Computed values

Cs2MoOF5, (100) film, about 10 Å thick ({110} on the underlying cubic axes), with Cl for the outermost F
functional: DFT (r2SCAN)
largest single-site spin moment (m_max): 0.533 μB

CsEuS₂ (R3̄m)
functional: PBEsol+SOC
net spin moment: 1.49 μB per atom

Y₃Pt₂Au₃ (P31m), neutral native Au interstitial, 24-atom cell, from the pure elements
functional: OFR2
remark: doubtful: it includes the strain energy of another functional's geometry
E_f: -0.30 eV

Li2TaNbO6 (Pmm2), neutral O vacancy (next to 2 Li, 1 Nb and 1 Ta), 40-atom cell, from the pure elements
functional: DFT (r2SCAN)
E_f: 6.16 eV

V₅Ge (Cmmm), (100)-oriented surface, 4.1 Å film
functional: DFT-PBEsol
calculated electronic band gap: 0.00 eV

SrCuCrAs₂ (I4̄m2), (100)-oriented surface, 4.0 Å film
functional: DFT-PBEsol
D(E) averaged from about 0.2 eV below to about 0.2 eV above EF: 0.300 states/eV per atom
electron spin polarization in an energy window around EF: 100 %
largest single-site spin moment (m_max): 2.936 μB

dimanganese arsenide (F4̄3m), (110)-oriented surface, 5.8 Å film
functional: mBEEF
remark: doubtful: the cells may be in different spin or electronic states, so their differences needn't come from the stated change
D(E) averaged from about 0.2 eV below to about 0.2 eV above EF: 0.672 states/eV per atom
electron spin polarization in an energy window around EF: 1.62 %
largest single-site spin moment (m_max): 3.666 μB

InBN₂ (I4̄2d), substitutional Si impurity at the N site, 1 in 16
functional: hybrid DFT (HSE06)
remark: doubtful
calculated largest energy gap near the Fermi level: 0.585 eV

CaZn₄Al₂ (I4/mmm), (101)-oriented surface, 8.2 Å film
functional: DFT-PBEsol
surface energy: 0.94 J m⁻²

Ni3Ti-type TiPt₃, (0001)-oriented surface, 6.7 Å film
functional: optB86b-vdW
calculated electronic band gap: 0.00 eV

ScInTe₃ (Cc), substitutional Lu impurity at the Sc site, 1 in 6
functional: r2SCAN+rVV10
unit-cell parameter a: 4.295 angstrom
cell parameter along the b axis: 21.89 angstrom
lattice constant c: 7.086 angstrom
average of the 6 shortest interatomic distances from the doping site: 3.019 angstrom
volume change per atom: 0.909 %

Cu2O (Pn-3m), Sb substituting for Cu, 1 in 16
functional: DFT (r2SCAN)
remark: doubtful
net spin magnetisation per cell: 1.905 μB

SrMg₄Zn (Pmma), neutral Mg antisite on the Sr site, 48-atom cell
functional: DFT-PBEsol
D(E) averaged from about 0.4 eV below to about 0.4 eV above EF: 0.480 states/eV per atom

Cu2TeSe3 (Cc), (010) surface, 17.1 Å film
functional: DFT (r2SCAN)
E_vac − E_VBM: 4.85 eV

Sc₃HfAl₈ (P3m1), neutral C in an interstitial position, 36-atom cell
functional: r2SCAN+SOC
D(E) averaged from about 0.4 eV below to about 0.4 eV above EF: 0.443 states/eV per atom

GaAl4As4Sb (I-4m2), (100) surface, 4.1 Å film
functional: hybrid DFT (HSE06)
mean nearest-neighbour distance: 2.415 angstrom
geometric slab thickness excluding atomic radii: 3.394 angstrom
shortest interatomic distance: 2.385 angstrom